Calculated properties

Crystal, Case, Theory, Remark, log10 of an upper bound on the high-pressure rate constant in s⁻¹ at 200 °C, log10 of an upper bound on the high-pressure rate constant in s⁻¹ at 300 °C, log10 of an upper bound on the high-pressure rate constant in s⁻¹ at 400 °C
the gas-phase reaction Ga(NMe2)(OiPr)2 → Ga(OiPr)2 + NMe2, -, a collision-limit estimate on ωB97M(2)//PBE0-D3(BJ), not checked against measurements, -15.1, -9.1, -4.9
gas-phase reaction NbF5(PMe3) → NbF5 + PMe3, -, a collision-limit estimate on ωB97M-V//PBE0-D3(BJ), not checked against measurements, 5.4, 7.5, 8.9
gas-phase reaction WCl2 → WCl + Cl, -, a collision-limit estimate on r2SCAN-D4//PBE0-D3(BJ), not checked against measurements; a ground state's spin is unsure, -32.8, -24.3, -18.4
gas-phase reaction Mg(iPr-amd)2 → Mg(iPr-amd) + iPr-amd, "iPr-amd: N,N'-diisopropylacetamidinato", a collision-limit estimate on ωB97M-V//PBE0-D3(BJ), not checked against measurements, -28.7, -20.0, -13.8
gas-phase reaction SiCl3Br → SiCl2Br + Cl, -, a collision-limit estimate on CCSD(T)//PBE0-D3(BJ), not checked against measurements, -31.5, -22.9, -16.9
gas-phase reaction TiCl3(dmae) → TiCl3 + dmae, dmae: 2-dimethylaminoethoxo, a collision-limit estimate on ωB97M-V//PBE0-D3(BJ), "not checked against measurements; unsure, as CCSD(T) disagrees", -24.3, -16.5, -11.0
gas-phase reaction Ga(NH2)(NMe2)2 → Ga(NH2)(NMe2) + NMe2, -, a collision-limit estimate on CCSD(T)//PBE0-D3(BJ), not checked against measurements, -15.2, -9.1, -4.8
the gas-phase reaction ZrCl3(NHiPr) → ZrCl3 + NHiPr, -, a collision-limit estimate on PBE0-D3(BJ), not checked against measurements, -23.7, -16.1, -10.8
gas-phase reaction Ge(hfac)2 → Ge(hfac) + hfac, hfac: hexafluoroacetylacetonato, a collision-limit estimate on ωB97M(2)//PBE0-D3(BJ), not checked against measurements, -15.3, -9.0, -4.5
gas-phase reaction TaCl4(acac) → TaCl4 + acac, acac: acetylacetonato, a collision-limit estimate on PBE0-D3(BJ), not checked against measurements, -23.1, -15.4, -10.0
the gas-phase reaction Co(dmae)2 → Co(dmae) + dmae, dmae: 2-dimethylaminoethoxo, a collision-limit estimate on ωB97M-V//PBE0-D3(BJ), not checked against measurements, -29.6, -20.5, -14.1
the gas-phase reaction InMe2(acac) → InMe(acac) + Me, acac: acetylacetonato, a collision-limit estimate on CCSD(T)//PBE0-D3(BJ), not checked against measurements, -12.1, -6.8, -3.0
gas-phase reaction MgCpEt → MgCp + Et, -, a collision-limit estimate on PBE0-D3(BJ), not checked against measurements, -6.4, -2.1, 1.0
the gas-phase reaction AlMe2Cl → AlMeCl + Me, -, a collision-limit estimate on CCSD(T)//PBE0-D3(BJ), not checked against measurements, -20.1, -13.4, -8.8
the gas-phase reaction BiI2 → BiI + I, -, a collision-limit estimate on ωB97M-V//PBE0-D3(BJ), not checked against measurements; spin-orbit coupling is treated only roughly, -0.9, 1.9, 3.8
gas-phase reaction Ge(nPr)4 → Ge(nPr)3 + nPr, -, a collision-limit estimate on ωB97M-V//PBE0-D3(BJ), not checked against measurements, -14.3, -8.0, -3.6
gas-phase reaction NbF4(NiPr2) → NbF4 + NiPr2, -, a collision-limit estimate on PBE0-D3(BJ), not checked against measurements, -12.1, -6.5, -2.5
the gas-phase reaction Lu(NEt2)3 → Lu(NEt2)2 + NEt2, -, a collision-limit estimate on ωB97M-V//PBE0-D3(BJ), not checked against measurements, -19.5, -12.5, -7.6
gas-phase reaction GaH2(OEt) → GaH(OEt) + H, -, a collision-limit estimate on ωB97M(2)//PBE0-D3(BJ), not checked against measurements, -20.0, -13.6, -9.1
gas-phase reaction MoCl5(py) → MoCl5 + pyridine, py: pyridine, a collision-limit estimate on r2SCAN-D4//PBE0-D3(BJ), not checked against measurements, 7.1, 9.1, 10.5
gas-phase reaction ZnMeBr → ZnMe + Br, -, a collision-limit estimate on r2SCAN-D4//PBE0-D3(BJ), not checked against measurements, -27.6, -19.9, -14.5
gas-phase reaction GeMe(NMe2)3 → Ge(NMe2)3 + Me, -, a collision-limit estimate on PBE0-D3(BJ), not checked against measurements, -15.2, -9.3, -5.2
gas-phase reaction Y(nacnac)3 → Y(nacnac)2 + nacnac, "nacnac: N,N'-dimethyl-2,4-pentanediiminato", a collision-limit estimate on ωB97M-V//PBE0-D3(BJ), not checked against measurements; the functionals disagree widely, -32.3, -22.9, -16.3
gas-phase reaction Pb(NEt2)2 → Pb(NEt2) + NEt2, -, a collision-limit estimate on r2SCAN-D4//PBE0-D3(BJ), not checked against measurements, 1.9, 5.1, 7.4